First-principles data

We ran WC+SOC on AlB3P2As2 (P3m1) (+2% biaxial strain in the (0001) plane) and found that its density of states within about 0.2 eV of the Fermi energy is 0.100 states/eV per atom.